Computed values

Compound & Space group & Case & Theory & Remark & Result \\
\hline
3R-MoSSe & R3m & -1% biaxial strain in the (0001) plane & PBE+D3(BJ) & - & mean electron effective mass 0.52 electron masses \\
FeSi-type RuSi & P213 & -1.5% uniaxial strain along [111] & PBEsol & - & volume 12.8 Å³ per atom \\
Sc2AlInN4 & Imma & Imma order with 62% unlike pairs & PBEsol & - & volume 10.9 Å³ per atom \\
In2AlSb3 & No. 119 & - & PBE & - & bulk modulus 40 GPa \\
LaYAl2O6 & No. 123 & under +1.5% shear between [110] and [001] & PBE & - & mean electron effective mass 0.52 electron masses \\
ZrS2 & No. 29 & - & GFN1-xTB (tight binding) & - & volume 20.4 Å³ per atom \\
CeO & No. 160 & - & MACE-MPA-0 (machine-learned potential) & not the ground state & volume 20.0 Å³ per atom \\
GaAlO3 & No. 8 & biaxially strained by -1.6% in the (001) plane & PET-MAD-S 1.6 (machine-learned potential) & - & volume 9.7 Å³ per atom \\